formula, system, theory, remark, minimum interatomic distance between H of the adsorbed molecule and O of the inhibitor layer [Å], "z(Ru, precursor) − z(top heavy atom, undisturbed layer) [Å]", net Bader charge of the adsorbed molecule [e]
a-SiO2 slab with 4.1 surface OH per nm², "(1,3-cyclohexadiene)(p-cymene)ruthenium adsorbed on a full inhibitor layer of acetic acid (bound by AcOH + OH* → C2H3O2* + H2O; 3.4 per nm²), simulation cell cross-section 1.45 nm²", r²SCAN+rVV10, one patch of a glass that a learned potential made; the slab has a lower form, 2.40, 0.7, 0.02
clean Ru(0001) surface, "(benzene)(1,3-cyclohexadiene)ruthenium adsorbed on a full inhibitor layer of acetylacetone (enol) (bound by Hacac → C5H7O2* + ½ H2; 2.5 per nm²), simulation cell cross-section 1.57 nm²", r²SCAN+rVV10, -, 2.27, 0.0, 0.00